compound, system, functional, remark, initial-state O 1s binding energy relative to the average for oxygen in the defect-free film [eV], defect-induced initial-state shift in the O 1s binding energy of the same atom [eV]
InGaZnO4 (amorphous), "O atom (bonded to 2 Ga and 2 Zn; to 1 In, 1 Ga and 2 Zn without the defect; 2.13 Å from the defect) at an O vacancy (charge +2; the missing O was bonded to 2 Ga and 1 Zn; nearest metals Zn at 1.6 Å, Ga at 2.3 Å, Ga at 2.3 Å, Ga at 2.6 Å and Ga at 3.2 Å)", r2SCAN, "not checked against measurements; a learned potential made the glass; without the cell's charged background, about 0.2 eV higher per unit of positive charge; with the core hole its sign may differ", 0.49, 0.27